Calculated properties

With DFT-r2SCAN, we obtain for trigonal VCrAlC (space group P-3m1) a volumetric mass density of 5.07 g/cm3, a signed distance to the hull of all other phases (positive above) of 73 meV/atom and a density of states at the Fermi energy of 0.66 per eV per atom.